Calculated properties

crystal & space group & system & theory & remark & result \\
\hline
hexagonal GaN & - & Fe_Ga-P_N, charge +1, spin 2, about C3v symmetry, nucleus: Ga with 4 N at 1.94 to 1.96 Å, 3.24 Å from the atom with the most spin, mean of 6 alike & PBEsol on HSE06 geometries & may be spin-contaminated; the isotropic part lacks core polarization & isotropic hf interaction constant a of ⁶⁹Ga 15.4 MHz; b(⁶⁹Ga) (axial hf term, A∥ = a + 2b) 1.74 MHz \\
fluorinated bixbyite In2O3(111) surface (3.4 bridging F/nm²) & - & surface F atom (bonded to Si of the adsorbate; 0.3 Å above the adsorbate-free surface's top heavy atom) beside reacted SiMe3Cl (split into C3H9FSi (with F from the slab, with no bond to the surface) and Cl (on In)), surface concentration Γ = 0.56 nm⁻² & r²SCAN ΔSCF on r²SCAN+rVV10 geometries & its lab check passed, but had no case like this; other products may be lower & F 1s core ionization energy (relative to the vacuum level of the surface with no adsorbate, calibrated using one experimental peak) 692.14 eV \\
gas-phase ligand-exchange reaction Nb(CH3)3Cl2 + Zn(C2H5)2 → Nb(C2H5)(CH3)3Cl + Zn(C2H5)Cl & - & - & ωB97X-D3(BJ) & - & S(products) − S(reactants) at 298 K and 1 bar -12.2 J/(mol K); zero-point energy correction to the reaction enthalpy 3.6 kJ mol⁻¹ \\
HfO2(-111) (monoclinic, hydroxylated, 2.3 terminal OH + 2.3 bridging OH + 2.3 H2O per nm²) & - & surface Hf atom (bonded to 6 O, and to Cl of the adsorbate; 1.9 Å below the adsorbate-free surface's top heavy atom; one of 2 alike) beside reacted Si2Cl6 (split into Cl4Si2 (on O) and 2 × Cl (on Hf)), surface concentration Γ = 0.76 nm⁻² & PBEsol ΔSCF on r²SCAN+rVV10 geometries & its lab check passed, but had no case like this; other products may be lower; less sure for a transition metal in a compound & Hf 4f7/2 BE shift from the substrate signal 0.09 eV \\
H-saturated diamond(111) with a single H bonded to each surface C atom & - & ordered monolayer of the alkene C8H8 (C-H* + R-CH=CH2 → C-CH2CH2R*, R = phenyl), areal density 3.65 nm⁻², 1-molecule supercell & BEEF-vdW on rev-vdW-DF2 geometries & not checked against measurements & energy of reaction per attached molecule starting from the unfunctionalised substrate and the gas (negative if downhill) -0.09 eV \\
surface of amorphous InGaZnO4, initially bare, where 0.9 O per nm² are each replaced by 2 F & - & recoil ejection of GaF from the surface, kick along the outward normal to the group GaF as a whole with ligands that it shared with its neighbours, which has 3 Ga-O, 1 Ga-F and 1 F-In bonds to the surface and whose Ga lies 1.48 Å below the highest atom, 1.16 nm² cell at 0 K, one trajectory after a recoil of 17.18 eV, the departing fragment being the kicked atoms with any ligands that hung on them, less any that have broken away & r²SCAN molecular dynamics & a learned potential made the glass & restoring force on the departing fragment at 8.75 fs 4.38 eV/Å; restoring force on the departing fragment at 18.06 fs 4.29 eV/Å; restoring force on the departing fragment at 27.95 fs 4.80 eV/Å; restoring force on the departing fragment at 39.19 fs 5.11 eV/Å; restoring force on the departing fragment at 51 fs 5.18 eV/Å; restoring force on the departing fragment at 65.31 fs 2.10 eV/Å \\
F_O in amorphous In-Ga-Zn-O (In:Ga:Zn = 2:1:1) & - & on O site, pre-defect bond distances to Ga/In/In = 1.87/2.05/2.14 Å & HSE06 & a learned potential made the glass; not checked against measurements; one site in one model & Fermi level, counted upwards from the conduction band minimum, at which the ion takes two electrons and parts into a neutral O vacancy and a distant ion (charge +1) 0.55 eV \\
bare (110) face of InP & - & Al atom (in C2H6Al; bonded to 2 C, and to 2 P of the surface) of the adsorbed product of the step AlMe3 → AlMe2* + Me*, surface concentration Γ = 0.68 nm⁻² & r²SCAN ΔSCF on r²SCAN+rVV10 geometries & not checked against measurements; the product may have lower forms & E_B(Al 2p3/2) − E_B(Al 2p3/2, Al bonded to 3 C in gaseous AlMe3) -1.36 eV; ΔBE_initial(Al 2p3/2) vs. Al bonded to 3 C in gas-phase AlMe3 1.12 eV; final-state effect on the Al 2p3/2 core-level binding-energy shift relative to Al bonded to 3 C in gas-phase Al(CH3)3 -2.48 eV \\
ordered Hf0.5Zr0.5O2 & Pc, no. 7 & C_O center, on the O sublattice with 1 Hf and 2 Zr neighbours, average bond length 2.11 Å, total magnetization 0 μB for q = 0 and 1 μB for q = -1, in a metastable structure at q = -1 & HISS & one charge is never the lowest (negative U); a lower electronic state was found; one vibration describes it poorly; such values missed their lab check & Huang–Rhys factor S for relaxation in charge state 0 from the geometry of charge state -1 24; effective phonon energy ħΩ in charge state 0, along the 0/-1 configuration coordinate 58 meV; effective phonon energy ħΩ in charge state -1, along the 0/-1 configuration coordinate 37 meV \\
InGaZnO4 (R3m) with V on 11.1% of the In sites (1.4×10²¹ cm⁻³) & - & crystal with Ga and Zn in separate layers, periodic array of neutral dopants, at the undoped r2SCAN lattice, site symmetry m, no spin-orbit coupling & HSE06 on r²SCAN geometries & not checked against measurements; another form is close in energy, and other methods may prefer it; the relaxation didn't fully converge & computed centroid of the majority-spin V d-derived in-gap level, measured from the valence band maximum 1.05 eV; computed bottom of the majority-spin V d level in the gap, above the valence band edge 0.97 eV; computed highest energy of the majority-spin V d-like gap state above the top of the valence band 1.12 eV; majority-spin in-gap V d level occupation 100 %; V character of the majority spin in-gap V d level 81 % \\
R3m-phase InGaZnO4 doped on the Zn site at Sb/(Sb + Zn) = 11.1 at.% (1.4×10²¹ Sb atoms/cm³) & - & Ga and Zn on separate crystal planes, periodically arranged neutral dopants, cell fixed to the undoped r2SCAN one, site point group m, spin-orbit interaction omitted & r²SCAN & not checked against measurements; another form is close in energy, and other methods may prefer it & energy shift on doping of the lowest component of the split conduction band minimum -0.971 eV; spectral weight (split conduction band edge, lowest level) 46 %; change in energy on doping of the second-lowest level arising from the conduction band edge splitting 0.580 eV; spectral weight of the first excited sublevel of the split conduction band minimum (CBM) 52 % \\
VSi2 & P6_222, no. 180 & O bound to the V vacancy, O uptake from H2O with H2 evolution, at a site bordered by 3 Si, counting the cost of creating the vacancy by moving one V to its elemental phase & PBEsol on rescaled r²SCAN geometries & not checked against measurements & solution energy E_sol excluding zero-point energy 4.16 eV; solution energy with zero-point vibrational energy (ZPVE) evaluated at the r2SCAN level 3.94 eV \\